{"formula": "vapor-phase oxidative addition (OA) step CuI + SiH2Cl2 → CuH(SiHCl2)I", "xc": "CCSD(T)//ωB97X-D3(BJ)", "remark": "the same calculation in ωB97M-V missed its lab check on transition metals' reaction enthalpies; a large T1 diagnostic; a species has a lower, rearranged form; a species is a high-lying triplet, not what would really form", "enthalpy of reaction at 298 K [kJ/mol]": 209.2}